magnesium zinc nitride (Mg3Zn3N4) [R32, no. 155]
functional: HSE06
formation energy from the elements: -0.3 eV per atom

magnesium cobalt silicide (MgCoSi) [P4122, no. 91], NSP calculation
functional: r2SCAN
formation energy from the elements: -0.2 eV per atom

K2MgCrF6 [P4/mmm]
functional: r2SCAN
formation energy from the elements: -3.2 eV per atom

strontium triarsenide (SrAs3) [C2/m, no. 12]
functional: PBE
formation energy from the elements: -0.6 eV per atom

indium trihydroxide (In(OH)3) [Cc, no. 9]
functional: r2SCAN+rVV10
formation energy from the elements: -1.4 eV per atom
expt.: In(OH)3 (Im-3): formation enthalpy = -895 kJ/mol (298 K)

lithium calcium germanide (Li2CaGe) [P63mc, no. 186]
functional: HSE06
formation energy from the elements: -0.5 eV per atom

potassium ozonide (KO3) [Imm2, no. 44]
functional: r2SCAN
formation energy from the elements: -0.7 eV per atom
expt.: KO3 (I4/mcm): formation enthalpy = -62.2 kcal/mol (298 K)

nickel beryllium germanide (Ni2BeGe2) [Pnma, no. 62]
functional: r2SCAN
formation energy from the elements: -0.2 eV per atom

cesium beryllium fluoride (CsBe2F5) [P31m, no. 157]
functional: HSE06
formation energy from the elements: -3.3 eV per atom

LiThON [R-3m, no. 166]
functional: r2SCAN
formation energy from the elements: -2.2 eV per atom

BaMg(BO3)F [P-6c2, no. 188]
functional: HSE06
formation energy from the elements: -3.1 eV per atom

lithium nickel silicide (LiNi2Si) [Fm-3m, no. 225]
functional: LDA
formation energy from the elements: -0.6 eV per atom